1. cubic diamond (C), cobalt on a lattice site, charge state -2, 3 unpaired electrons: HSE06 (remark: its small supercell probably lowers the symmetry; from a small supercell, whose images affect the defect strongly) on-site spring constant k_min of cobalt in the most compliant direction 40.1 eV/Å², on-site IFC of Co (intermediate axis) 40.6 eV/Å², largest eigenvalue of the on-site force-constant matrix of Co 40.6 eV/Å²